{"compound": "YInP2", "space_group": "P4/mmm", "method": "SevenNet-l3i5 (machine-learned potential)", "Voigt–Reuss–Hill shear modulus [GPa]": 28.85, "polycrystalline Young's modulus (Hill) [GPa]": 77.16, "elastic tensor component C11 [GPa]": 124.2, "elastic tensor component C12 [GPa]": 65.64, "elastic tensor component C13 [GPa]": 49.92, "elastic tensor component C33 [GPa]": 131.0}
{"compound": "HfO6PbZn2", "space_group": "R3, No. 146", "method": "SevenNet-0 (machine-learned potential)", "Voigt–Reuss–Hill shear modulus [GPa]": 52.65, "polycrystalline Young's modulus (Hill) [GPa]": 140.4, "elastic tensor component C11 [GPa]": 234.3, "elastic tensor component C12 [GPa]": 119.7, "elastic tensor component C13 [GPa]": 94.68, "elastic tensor component C33 [GPa]": 192.5}
{"compound": "AlCuIr", "space_group": "Pmmm, No. 47", "method": "PET-OMat-S (machine-learned potential)", "Voigt–Reuss–Hill shear modulus [GPa]": 57.17, "polycrystalline Young's modulus (Hill) [GPa]": 151.8, "Poisson's ratio (Hill)": 0.328, "longitudinal wave velocity of the polycrystalline aggregate [km/s]": 4.852, "polycrystalline shear wave velocity [km/s]": 2.457, "Debye characteristic temperature from elastic data [K]": 321.9}
{"compound": "PbSi7C8", "space_group": "P3m1", "method": "PET-OMat-S (machine-learned potential)", "Voigt–Reuss–Hill shear modulus [GPa]": 145.7, "polycrystalline Young's modulus (Hill) [GPa]": 344.9, "elastic tensor component C11 [GPa]": 397.5, "elastic tensor component C12 [GPa]": 86.10, "elastic tensor component C13 [GPa]": 54.58, "elastic tensor component C33 [GPa]": 450.4}
{"compound": "Be2Cr", "space_group": "Fd-3m, No. 227", "system": "at 9 GPa", "method": "DFT-r2SCAN", "Voigt–Reuss–Hill shear modulus [GPa]": 206.7, "polycrystalline Young's modulus (Hill) [GPa]": 476.1, "elastic tensor component C11 [GPa]": 524.0, "elastic tensor component C12 [GPa]": 79.69, "elastic tensor component C44 [GPa]": 197.1}
{"compound": "ordered Si0.5Sn0.5", "space_group": "P63mc, No. 186", "method": "DFT (LDA)", "Voigt–Reuss–Hill shear modulus [GPa]": 39.52, "polycrystalline Young's modulus (Hill) [GPa]": 98.51, "energy relative to the Pmma phase [meV atom⁻¹]": 4.68, "Poisson's ratio (Hill)": 0.246, "empirical Vickers hardness estimate [GPa]": 5.967, "longitudinal wave velocity of the polycrystalline aggregate [km/s]": 5.042}
{"compound": "BGaP2", "space_group": "R3m, No. 160", "method": "SevenNet-0 (machine-learned potential)", "Voigt–Reuss–Hill shear modulus [GPa]": 38.17, "polycrystalline Young's modulus (Hill) [GPa]": 101.7, "elastic tensor component C11 [GPa]": 151.7, "elastic tensor component C12 [GPa]": 72.87, "elastic tensor component C13 [GPa]": 68.54, "elastic tensor component C33 [GPa]": 186.4}
{"compound": "B1 OZn", "measured": "OZn (P63mc): shear modulus 45.6 GPa (polycrystal, 298 K), Young's modulus 122 GPa (single crystal), Poisson's ratio 0.34; OZn (zincite, P63mc): longitudinal speed of sound 6.4 km/s", "method": "rev-vdW-DF2", "Voigt–Reuss–Hill shear modulus [GPa]": 66.65, "polycrystalline Young's modulus (Hill) [GPa]": 177.4, "energy relative to the P42/mnm phase [meV atom⁻¹]": 86.39, "Poisson's ratio (Hill)": 0.331, "longitudinal wave velocity of the polycrystalline aggregate [km/s]": 6.239}